ring opening of Si(OH)2O(SiH2O), a cluster model of strained SiO2, by HF2⁻ in aqueous solution at the Si–O bond of Si(OH)2-O, microsolvated by 3 extra waters, 1 mol/L etchant, associative route; PBE0-D3(BJ)/SMD//B3LYP-D4 (remark: this method missed its lab check); ΔG(separated reactants → reactant complex) at 25 °C 3.9 kJ/mol; relative Gibbs energy of TS1 (Si-F bond forming and H transfer, 25 °C, separated reactants taken as zero) 21.7 kJ/mol; G(adduct intermediate) − G(separated reactants) at 25 °C -30.7 kJ/mol; ΔG‡ of the second TS (Si–O scission with H transfer, 25 °C) measured from the separated reactants -29.4 kJ/mol; ΔGPC relative to isolated reactants (T = 25 °C) -101.8 kJ/mol
β-Si3N4(0001) (NH2: 6.0/nm², NH: 6.0/nm²), reaction N-SiH2I* + N → N-SiHI* + NH (hydrogen abstraction by a radical; following N-H* + SiH2I2 → N-SiH2I* + HI; the grafted Si is bonded to one NH of the surface), A_cell = 1.50 nm²; r²SCAN+rVV10; TS bond length of the new N-H bond 1.34 Å; saddle-point distance R(Si···H) of the bond broken in the reaction 1.71 Å; lower bound for the imaginary frequency ν‡ at the saddle point 1235 1/cm
α-cristobalite SiO2(101) with 4.9 single silanols per nm², Cl atom (in Cl2HOZr; bonded to Zr; one of 2 alike) of the adsorbed product of the step O-ZrCl3* + H2O → O-ZrCl2(OH)* + HCl (earlier: ZrCl4 binds at O-H and loses Cl as HCl), coverage 0.61 per nm²; PBEsol ΔSCF on r²SCAN+rVV10 geometries (remark: its lab check passed, but had no case like this; the product may have lower forms); Cl 2p3/2 BE (vs. E_vac of the adsorbate-free surface, one-point calibration to experiment) 204.20 eV
amorphous In2O3, 72 In atoms, defect-free, quenched sample 4; HSE06 on r²SCAN geometries (remark: such values missed their lab check, which had only other elements; a learned potential made the glass); mean absolute ¹¹⁵In quadrupolar coupling constant C_Q over all sites 200 MHz; average magnitude of C_Q(¹¹⁵In) for the 30 In atoms bonded to 5 O 213 MHz; average magnitude of C_Q(¹¹⁵In) for the 40 In atoms bonded to 6 O 194 MHz
hydroxylated monoclinic ZrO2(-111), with 4.5 bridging OH per nm², reaction O-H* + Ru(EtCp)2 → O-Ru(EtCp)* + EtCpH (Ru(EtCp)2 = bis(ethylcyclopentadienyl)ruthenium) at a full inhibitor layer of trimethoxy(propyl)silane (bound by Si(nPr)(OMe)3 + H* → SiC5H13O2* + CH4O; 2.3 per nm²), 1.33 nm² cell, gas at 10 Pa; transition-state theory on ωB97M-V//r²SCAN+rVV10 (remark: not checked against measurements; from a constrained structure, not a true saddle; with estimated vibrations); Arrhenius activation energy of the reaction from the adsorbed state at 250 °C 4.60 eV; log10 of the rate constant from the adsorbed state in s⁻¹ at 250 °C -31.9; log10 of the reaction probability per impingement at T = 250 °C -43.7
monoclinic InGaZnO4 in P2/m, monoclinic, vacancy–N defect pair (Vac_{O}–N_{O}), cation-ordered structure, O site coordinated by 2 Ga + 2 Zn (mean distance 1.99 Å) and O site coordinated by 2 Ga + 2 Zn (mean distance 2.03 Å), total magnetic moment 1 μB for q = 0 and 0 μB for q = -1; DFT-HSE06 (remark: one charge is never the lowest (negative U); such values missed their lab check); Franck–Condon relaxation energy in charge state 0 after a vertical transition from charge state -1 1.10 eV; Huang-Rhys parameter for charge state 0, from the relaxed geometry of charge state -1 49; 1D effective phonon energy ħΩ, charge 0, 0/-1 CCD 19 meV; Franck–Condon relaxation energy in charge state -1 after a vertical transition from charge state 0 0.91 eV; Huang-Rhys parameter for charge state -1, from the relaxed geometry of charge state 0 34; 1D effective phonon energy ħΩ, charge -1, 0/-1 CCD 21 meV
pair of neutral Cl and Y atoms in vacuum, lowest-lying state found, central collision (b = 0), energy in the centre-of-mass frame; scalar-relativistic LDA (remark: not checked against measurements); classical turning point at 1 eV 1.718 Å; classical turning point at 3 eV 1.665 Å; classical turning point at 10 eV 1.533 Å; classical turning point at 30 eV 1.332 Å; classical turning point at 100 eV 1.048 Å; classical turning point at 300 eV 0.790 Å
surface step PO(ads) → O(ads) + P(ads) on C54-phase TiSi2(111) with Si termination; r²SCAN+rVV10//rev-vdW-DF2 (remark: not checked against measurements); surface reaction energy ΔE, each adsorbate in its own cell -1.05 eV
the reaction CH3OH* → CH3* + OH* on Mo(111); harmonic transition-state theory on optB88-vdW//rev-vdW-DF2 (remark: the same calculation in rev-vdW-DF2 missed its lab check on barriers); log10 kf(200 °C) in s⁻¹ 2.9; log10 kf(300 °C) in s⁻¹ 4.5; log10 kf(400 °C) in s⁻¹ 5.6; base-10 logarithm of the per-site reverse rate constant in s⁻¹ at 300 °C and unit coverages -9.4; log10 of the reactive sticking probability at 300 °C -3.7
a-In-Zn-O (cation ratio In:Zn = 1:3), O atom (of a hydroxyl; neighbours Zn at 2.00 Å (which has 3 O), Zn at 2.02 Å (5 O), In at 2.16 Å (6 O); H at 1.010 Å; 1.01 Å from the defect) at interstitial H (charge -1; as a hydroxyl; nearest metals Zn at 2.3 Å, Zn at 2.4 Å, In at 2.7 Å, Zn at 2.7 Å and Zn at 2.8 Å); HSE06 on r²SCAN geometries (remark: such values missed their lab check; a learned potential made the glass; it may ionize in a larger cell; metals trap two of the electrons, and in HSE06 such forms are almost never as stable as charge +1); ¹⁷O NMR quadrupolar coupling parameter C_Q -3.79 MHz; EFG tensor asymmetry 0.61
AlH(hfac) adsorbed on Ru(0001), hfac: hexafluoroacetylacetonate; r²SCAN+rVV10//rev-vdW-DF2 (remark: the same calculation in rev-vdW-DF2 missed its lab check); ΔE_form, energy zero set by solid Al and H2O, CH4, HF and H2 gases 5.43 eV
amorphous Al2O3 with 7.2 OH per nm², reaction O-H* + MoCl5 → O-MoCl4* + HCl at a full inhibitor layer of acetic acid (bound by AcOH + OH* → C2H3O2* + H2O; 5.4 per nm²), less one molecule per cell,, 1.11 nm² cell; HSE06-D3(BJ)//r²SCAN+rVV10 (remark: not checked against measurements; a surface atom is drawn up, over an unknown barrier; one patch of a glass that a learned potential made; the reference layer relaxed to a lower form; the slab has a lower form; the top may be a constrained point on the way into the layer); transition-state energy relative to the separated reactants 1.14 eV; change in transition-state energy on inhibition, inhibited minus uninhibited, most favourable site on each surface 2.58 eV
adsorbed Cl atom on the bare (10-10) surface of AlN, coverage of 1.08 × 10¹⁴ cm⁻²; r²SCAN+rVV10; shortest interfacial Cl-Al bond, adsorbate Cl to substrate Al 2.13 Å
process HF + S(GeH3)(GeH2OH) → GeH2F(OH) + SH(GeH3) in the aqueous phase, 1 molar in pure water, molecules treated as undissociated, explicit solvent omitted; DLPNO-CCSD(T)/CBS//B3LYP-D4 plus ωB97M-V/SMD solvation (remark: checked against only a few measurements; the continuum hydrates HF too weakly); ΔG of reaction (25 °C) -16.2 kJ/mol
pair of neutral Ir and Pt atoms in vacuum, lowest-energy state found, separate α and β spatial orbitals; scalar-relativistic Hartree-Fock (remark: unlike r2SCAN's); net number of unpaired spins at a separation of 2.2 Å 5
gas-phase ion-pair dissociation e⁻ + TaClBr → TaBr⁺ + Cl⁻ + e⁻; B2GP-PLYP-D3(BJ)//ωB97X-D3(BJ) (remark: not checked against measurements; a ground state's spin is unsure); thermodynamic energy threshold E_thr at 0 K 8.98 eV
aluminum- and cerium-doped Pca2_1 HfO2 with the two dopants on 12.5% and 6.25% of the cation sites respectively and 3.12% of the O sites vacant for charge compensation, relaxed lattice parameters and positions (zero stress), one Hf26Al4Ce2O62 SQS, no configurational averaging; r²SCAN+rVV10 (remark: not checked against measurements; uncertain, as one strain is very soft); BH 189 GPa; G_VRH 78 GPa
Sr-doped tetragonal (P42/nmc) ZrO2 with Sr on 9.38% of cation sites and compensating vacancies on 4.69% of O sites, relaxed lattice parameters and positions (zero stress), one Zr29Sr3O61 SQS, no configurational averaging; DFT-PBEsol (remark: the same calculation in r2SCAN+rVV10 missed its lab check; the tetragonal cell is distorted, and is tetragonal only on average; the cell is held, and may deform if free; nearer to cubic than to tetragonal); mean static relative permittivity at constant strain 31.2; lowest principal low-frequency permittivity at constant strain, electronic plus ionic 28.7; intermediate principal value of the clamped static dielectric tensor 30.2; highest principal static k value at fixed strain 34.6
Zn(acac)2 on clean Cu(111), molecular adsorption, coverage 0.67 nm⁻²; r²SCAN+rVV10; q_ads (Bader, net) -0.21 e; ΔWF on adsorption -0.88 eV
HCl-mediated Zr–O bond scission in the ZrO2 model cluster Zr(OH)3-OZr(OH)3 in water, explicit solvation by 3 extra waters, 1 molar etchant in preassociated form, bond from metal to entering group formed first; r²SCAN-D4/SMD//B3LYP-D4 (remark: this method missed its lab check; the metal has fewer neighbors than in many solids, so may react far more easily than its film; the metal may hold too few waters; ωB97M-V's barriers on metals are below measured ones; forms with a further bridge, which can be much lower, were left out); maximum Gibbs energy rise from the reactants or any minimum to a later transition state at 25 °C 44.1 kJ/mol; base-10 logarithm of the per-bond Eyring rate in s⁻¹ at 25 °C and a pre-associated etchant concentration of 1 mol L⁻¹ 5.1
Ge (Fd-3m) with In on 1.85% of the Ge sites (8.1×10²⁰ cm⁻³), periodic array of neutral dopants, at the undoped r2SCAN lattice, no spin-orbit coupling, conduction band edge taken at L; TASK on r²SCAN geometries (remark: the same calculation in HSE06 missed its lab check; the band edge that is followed isn't the host's outermost in this method); computed ΔEg (undoped host, same hole density, jellium background) 0.010 eV
the gas-phase reaction PtBr3 → PtBr2 + Br; r²SCAN-D4//PBE0-D3(BJ) (remark: not checked against measurements; spin-orbit coupling is treated only roughly); bond strength as the dissociation enthalpy at T = 298 K 165.2 kJ/mol
Pca2₁ HfO2 with Sc on 12.5% and Ta on 12.5% of the cation sites, relaxed lattice parameters and positions (zero stress), one Hf24Sc4Ta4O64 SQS, no configurational averaging; DFT (LDA) (remark: not checked against measurements); BH 230 GPa; G_VRH 117 GPa
substitutional indium (In_Hf) near the interface in an amorphous HfO2-on-InGaZn4O7 stack, both layers amorphous, distance to interface 1 = 0.7 Å, in a-HfO2, O coordination number 5; HISS (remark: one site in one model; shallow levels aren't counted); thermodynamically stable charge state with EF at the valence band maximum of amorphous InGaZn4O7 1 e; thermodynamically stable charge state for EF at the a-InGaZn4O7 CBM -1 e
H-capped (001) face of silicon with 2×1 periodicity, band of the twist of BH2 bonded to two Ge (one mode per cell) at the reacting site after the step BH3(g) + H* → BH2* + H2(g) (at a surface Ge atom next to Ge), 2.4 nm² per periodic cell; rev-vdW-DF2 (remark: the product may have lower forms); harmonic wavenumber 655 1/cm
Cl at a Ni site of the [1-10] Σ9 (221) symmetric tilt grain boundary in NiAl with the CsCl structure, Γ = 1/0.74 atoms/nm²; RPBE (remark: not checked against measurements; the fracture surfaces are metastable; a lower, rearranged form isn't counted; the cut leaves faces that lie above the crystal's plain ones); Rice-Wang ΔW_sep per solute, no solute migration to a better surface site after cleavage (< 0 embrittling) -4.24 eV
gaseous MgHCl⁺, doublet, cation of: chlorohydridomagnesium; ωB97X-D3(BJ); harmonic frequency 1 of 4 (lowest to highest) 68 1/cm; harmonic frequency 2 of 4 (lowest to highest) 73 1/cm; harmonic frequency 3 of 4 (lowest to highest) 554 1/cm; harmonic frequency 4 of 4 (lowest to highest) 774 1/cm
polar Pca2₁ ZrO2 containing Sc on 6.25% of cation sites together with compensating O-site vacancies on 1.56% of O sites, (001) film, -1% epitaxial strain, one Zr30Sc2O63 SQS supercell; DFT-r2SCAN (remark: not checked against measurements); mean static relative permittivity at constant strain 24.7; out-of-plane static relative permittivity of the film, strain-clamped 27.6; direction-averaged optical permittivity 4.98; εaa(0) at fixed strain, a being the long axis 20.9; static dielectric constant along b at fixed strain 25.5; εcc(0) at fixed strain, c being the polar axis 27.6
amorphous indium gallium zinc oxide with an atomic ratio of In:Ga:Zn = 2:1:1, Zn atom (bonded to 4 O; 2.84 Å from the defect) at interstitial H (charge -1; as a hydroxyl; nearest metals In at 2.5 Å, In at 2.7 Å, Zn at 2.8 Å, Zn at 2.8 Å and In at 2.9 Å); DFT-r2SCAN (remark: not checked against measurements; a learned potential made the glass; the structure isn't a minimum in HSE06; metals trap two of the electrons, and in HSE06 such forms are almost never as stable as charge +1; includes a lasting rearrangement of the glass; without the cell's charged background, about 0.2 eV higher per unit of positive charge; with the core hole its sign may differ); ΔEB(Zn 1s, initial state) with respect to the pristine-film Zn average 0.43 eV; ΔEB(Zn 1s, initial state) with respect to the same site in the defect-free cell 0.36 eV
hydrogen interstitial defect in amorphous In-Ga-Zn oxide of metal composition In:Ga:Zn = 1:4:1, 174-atom model no. 2; HISS (remark: a learned potential made the glass; not checked against measurements); Ec − E(+1/-1) between the ground-state sites of the two charge states (q = -1: hydride only) -0.21 eV; Ec − E(+1/-1), lowest-energy site for each charge state 0.16 eV
gas-phase dissociation InMe2Et⁻ → InMe2 + C2H5⁻; ωB97M-V//ωB97X-D3(BJ) (remark: not checked against measurements); ΔE_diss(0 K) 2.97 eV
reaction Pt(Cp)* + H* → Pt* + CpH* on Si-terminated PtSi(011) (axes b < a < c); harmonic transition-state theory on optB88-vdW//rev-vdW-DF2 (remark: the same calculation in rev-vdW-DF2 missed its lab check on barriers; only an estimate, as no saddle converged); log10 of the site-normalized forward rate constant in s⁻¹ at unit coverages, 200 °C -0.9; log10 of the site-normalized forward rate constant in s⁻¹ at unit coverages, 300 °C 1.8; log10 of the site-normalized forward rate constant in s⁻¹ at unit coverages, 400 °C 3.7; base-10 logarithm of the per-site reverse rate constant in s⁻¹ at 300 °C and unit coverages 3.0